* the aqueous cleavage of the Ge-Ge bond of Ge(OGeH3)(GeH3)2-GeH3 (a cluster model of germanium under its native oxide) by OH⁻, 3 further explicit waters, etchant at 1 mol/L, direct path with no adduct: ωB97M-V/SMD//B3LYP-D4 (remark: this method missed its lab check; no saddle was found, so a constrained structure stands in for it) electronic energy of the first transition state relative to the separated reactants (Ge-O forms and Ge-Ge breaks) 2.1 kJ/mol
* F⁻-induced Si–Ge bond scission in the SiGe model cluster Si(GeH$_3$)(SiH$_3$)(OH)-GeH$_3$ in water, 3 further explicit waters, etchant at 1 mol/L, associative path: ωB97M-V/SMD//B3LYP-D4 (remark: this method missed its lab check; the vibrations don't confirm a saddle) electronic energy of the Si–F bond-forming first transition state with respect to the separated reactants -38.6 kJ/mol
* silicon cluster Si(SiH$_3$)$_2$F-H: Si-H cleavage by aqueous OH⁻ with N(CH$_3$)$_4$⁺, 3 further explicit waters, etchant at 1 mol/L, its parts already together, associative path: ωB97M-V/SMD//B3LYP-D4 (remark: this method missed its lab check; no saddle was found, so a constrained structure stands in for it) electronic energy of the first transition state (Si–O bond formation with hydrogen transfer) with respect to the isolated reactants -27.1 kJ/mol